First-principles data

| formula | symmetry | case | lab value | method | remark | ΔEf [eV per atom] |
|---|---|---|---|---|---|---|
| W2Hf3C5 | R-3m | - | - | PET-OMat-S (machine-learned potential) | - | -0.54 |
| NiCdF6 | #148 | - | - | LDA | doubtful: it includes the strain energy of another functional's geometry | -1.87 |
| Föppl-structure LiO | - | initial space group P63/mmc | formation enthalpy -151.9 kcal/mol for Li2O2 (298 K) | SevenNet-l3i5 (machine-learned potential) | - | -1.41 |
| Nb2Mo3 | #166 | - | - | r2SCAN-L | doubtful: it includes the strain energy of another functional's geometry | -0.12 |